DFT results

tetragonal CrZrSi [P4/nmm, tetragonal]
functional: DFT-r2SCAN
unscreened plasma energy of free electrons: 3.31 eV
least unscreened plasma energy over polarisations: 1.94 eV
lowest plasmon: 17.54 eV
sunlight absorbed by an opaque piece: 47 %
daylight through a 10 nm film: 24 %
width of hyperbolic range: 0.00 eV

orthorhombic PtV$_2$ [Fmmm, orthorhombic]
functional: DFT-r2SCAN
unscreened plasma energy of free electrons: 4.23 eV
least unscreened plasma energy over polarisations: 3.83 eV
lowest plasmon: 12.89 eV
sunlight absorbed by an opaque piece: 38 %
daylight through a 10 nm film: 12 %
width of hyperbolic range: 0.00 eV

monoclinic InCu$_2$Pd$_6$ [C2/m, monoclinic]
functional: DFT-r2SCAN
unscreened plasma energy of free electrons: 4.22 eV
least unscreened plasma energy over polarisations: 3.83 eV
plasmonic quality −ε1/ε2 at 633 nm: 0.57
sunlight absorbed by an opaque piece: 32 %
daylight through a 10 nm film: 24 %
width of hyperbolic range: 0.00 eV

tetragonal MnHfGe [I4/mmm, tetragonal]
functional: DFT-r2SCAN
unscreened plasma energy of free electrons: 3.39 eV
least unscreened plasma energy over polarisations: 2.49 eV
lowest plasmon: 17.81 eV
sunlight absorbed by an opaque piece: 50 %
daylight through a 10 nm film: 31 %
width of hyperbolic range: 0.00 eV